First-principles data

compound; symmetry; case; theory; remark; result
Co2AsI(11-20) slab; P-6m2; 5.4 Å film; r2SCAN; doubtful: it includes the strain energy of another functional's geometry; specific surface energy 0.43 J/m²
intermetallic TaCo2Ag; P4/mmm; vanadium dopant on a tantalum site, 12.5% V; optB86b-vdW; -; density of electronic states g(E) within roughly 0.4 eV on either side of the Fermi level 0.539 states/eV per atom
ZrOsP (zirconium osmium phosphide); P31m; As_P center (next to 6 Os and 3 Zr), 1 in 9; LDA; doubtful: it includes the strain energy of another functional's geometry; ΔE_sub 1.34 eV
FeNiSe2 (iron nickel selenide); P-3m1; -; MACE-MPA-0 (machine-learned potential); -; lowest optical phonon frequency at Γ (imaginary shown as negative) 33.55 cm⁻¹